Computed values

crystal & space group & functional & result \\
\hline
monoclinic Yb2Si2O7 & C2/m & HSE06 & theoretical minimum vertical gap between the valence and conduction bands 4.80 eV \\
CaCuAs & P63/mmc & HSE06 & theoretical minimum vertical gap between the valence and conduction bands 1.21 eV \\
rhombohedral Pb2PoS & R-3m & r2SCAN & theoretical minimum vertical gap between the valence and conduction bands 0.34 eV \\
trigonal Al2IrO6 & P-31m & HSE06 & theoretical minimum vertical gap between the valence and conduction bands 0.80 eV \\
Fe4Ta2O9 & C2 & r2SCAN+U+rVV10 & theoretical minimum vertical gap between the valence and conduction bands 2.44 eV \\
GdBrCl & Pm & HSE06 & theoretical minimum vertical gap between the valence and conduction bands 1.27 eV \\
Ca2MgZnAs2Cl2 & P3m1 & HSE06 & theoretical minimum vertical gap between the valence and conduction bands 2.20 eV; theoretical density 3.08 g cm⁻³; energy above the convex hull of competing phases 12 meV per atom \\
triclinic Ca10Al6Si13N30 & P1 & HSE06 & theoretical minimum vertical gap between the valence and conduction bands 3.06 eV \\